Computed values

Crystal; Symmetry; Functional; Result; experimental value
Fr2Tl2IBr3; Pm; DFT-PBEsol; "shear modulus (Hill average) 5.83 GPa; Young's modulus (Hill average) 15.54 GPa; highest zone-centre vibration of the computed cell 84.92 cm⁻¹; energy of mixing from FrTlBr2 and FrTlI2 in the R-3m structure 4.878 meV/atom; Poisson's ratio (Hill average) 0.332; longitudinal speed of sound in a polycrystal 1.994 km/s"; -
LuZr2NbO8; No. 82; DFT-PBEsol; "shear modulus (Hill average) 38.22 GPa; Young's modulus (Hill average) 106.8 GPa; elastic constant C11 345.2 GPa; elastic constant C12 109.3 GPa; elastic constant C13 88.04 GPa"; -
TaTiMoRh; No. 99; PET-OMat-S (machine-learned potential); "shear modulus (Hill average) 73.89 GPa; Young's modulus (Hill average) 197.4 GPa; elastic constant C11 308.7 GPa; elastic constant C12 179.3 GPa; elastic constant C13 115.6 GPa; elastic constant C33 364.3 GPa"; -
Y2Co2RhSi; No. 12; PET-OMat-S (machine-learned potential); "shear modulus (Hill average) 50.97 GPa; Young's modulus (Hill average) 135.3 GPa; Poisson's ratio (Hill average) 0.327; longitudinal speed of sound in a polycrystal 5.203 km/s; transverse speed of sound in a polycrystal 2.636 km/s; elastic Debye temperature 348.4 K"; -
Sr4MgS5; No. 139; PET-MAD-S 1.6 (machine-learned potential); "shear modulus (Hill average) 35.59 GPa; Young's modulus (Hill average) 87.57 GPa; elastic constant C11 97.69 GPa; elastic constant C12 41.71 GPa; elastic constant C13 21.82 GPa; elastic constant C33 121.1 GPa"; -
MgAuPd2; No. 123; EAM (force field); "shear modulus (Hill average) 31.01 GPa; Young's modulus (Hill average) 86.44 GPa; elastic constant C11 158.0 GPa; elastic constant C12 111.8 GPa; elastic constant C13 132.7 GPa; elastic constant C33 158.9 GPa"; -
ordered AlP0.8As0.2; No. 119; PET-OMAD-S+D3(BJ) (machine-learned potential); "shear modulus (Hill average) 40.89 GPa; Young's modulus (Hill average) 105.6 GPa; elastic constant C11 147.5 GPa; elastic constant C12 38.81 GPa; elastic constant C13 66.16 GPa; elastic constant C33 119.8 GPa"; -
Nb2Mo3N5; No. 187; PET-MAD-S 1.6 (machine-learned potential); "shear modulus (Hill average) 136.8 GPa; Young's modulus (Hill average) 348.1 GPa; elastic constant C11 438.5 GPa; elastic constant C12 160.6 GPa; elastic constant C13 137.7 GPa; elastic constant C33 552.8 GPa"; -
YLuTaAsO8; I-4m2; DFT-PBEsol; "shear modulus (Hill average) 49.52 GPa; Young's modulus (Hill average) 132.8 GPa; elastic constant C11 238.6 GPa; elastic constant C12 56.89 GPa; elastic constant C13 91.08 GPa"; -
fluorite-type CoSi2; Fm-3m; PET-OMAD-S (machine-learned potential); "shear modulus (Hill average) 83.91 GPa; Young's modulus (Hill average) 220.1 GPa; elastic constant C11 278.6 GPa; elastic constant C12 152.8 GPa; elastic constant C44 101.7 GPa; Poisson's ratio (Hill average) 0.312"; Young's modulus 160 GPa, C11 225 GPa (single crystal, 298 K, ultrasonic), C12 138 GPa (single crystal, 298 K, ultrasonic), C44 84 GPa (single crystal, 298 K, ultrasonic)
Rb2Ra2SO2; No. 12; PET-MAD-S 1.6 (machine-learned potential); "shear modulus (Hill average) 15.61 GPa; Young's modulus (Hill average) 39.44 GPa; highest zone-centre vibration of the computed cell 321.2 cm⁻¹; energy of mixing from Rb2Ra2O3 and Rb2Ra2S3 in the C2/m structure 6.182 meV/atom; Poisson's ratio (Hill average) 0.264; longitudinal speed of sound in a polycrystal 3.087 km/s"; -
CsLiSO4; No. 216; MACE-MPA-0 (machine-learned potential); "shear modulus (Hill average) 19.81 GPa; Young's modulus (Hill average) 50.77 GPa; elastic constant C11 56.76 GPa; elastic constant C12 29.59 GPa; elastic constant C44 25.52 GPa; Poisson's ratio (Hill average) 0.281"; -
In3BP3Sb; P3m1; PET-OMAD-S (machine-learned potential); "shear modulus (Hill average) 16.18 GPa; Young's modulus (Hill average) 44.61 GPa; elastic constant C11 66.47 GPa; elastic constant C12 52.29 GPa; elastic constant C13 48.30 GPa; elastic constant C33 150.2 GPa"; -
TaNb3Pt; No. 8; PET-OMat-S (machine-learned potential); "shear modulus (Hill average) 60.49 GPa; Young's modulus (Hill average) 164.2 GPa; highest zone-centre vibration of the computed cell 233.4 cm⁻¹; energy of mixing from Ta4Pt and Nb4Pt in the I4/m structure -0.762 meV/atom; Poisson's ratio (Hill average) 0.357; longitudinal speed of sound in a polycrystal 4.709 km/s"; -
Sc2HfNbGe2; No. 115; MACE-MPA-0 (machine-learned potential); "shear modulus (Hill average) 43.69 GPa; Young's modulus (Hill average) 114.3 GPa; elastic constant C11 144.5 GPa; elastic constant C12 120.6 GPa; elastic constant C13 53.71 GPa; elastic constant C33 156.6 GPa"; -
Ag6N2O6SeS; No. 146; PBE0+SOC; "shear modulus (Hill average) 11.35 GPa; Young's modulus (Hill average) 30.30 GPa; highest zone-centre vibration of the computed cell 1047 cm⁻¹; energy of mixing from Ag3NO3Se and Ag3NO3S in the R3c structure 2.473 meV/atom; Poisson's ratio (Hill average) 0.335; longitudinal speed of sound in a polycrystal 2.758 km/s"; -